[PBEsol] lone Ru adatom on the Ni-alloyed Ta(110) surface, with Ni in 25% of top-layer sites (remark: the added element's arrangement is assumed): d_min(adatom–Ta) at the saddle point of the lowest-energy hopping path = 2.33 angstrom, saddle-point height over the outermost atom of the clean surface, lowest-energy hopping path = 1.78 angstrom, QTAIM (Bader) charge at the saddle point of the lowest-barrier hop = -0.70 e, abs(ms) of the adatom from Hirshfeld partitioning, saddle point of the lowest-barrier hop = 0.00 μ_B
[rev-vdW-DF2] a single Ti adatom on bare θ-TaN(0001), ending in Ta: minimum adatom–Ta distance in the ground-state adsorption geometry = 2.71 angstrom, height h at the preferred adsorption site, above the top atom of the clean surface = 2.07 angstrom, Bader charge in the most favourable adsorption site = 0.48 e, adatom local spin magnetic moment, magnitude, by Hirshfeld analysis at the energetically most favourable site = 1.56 μ_B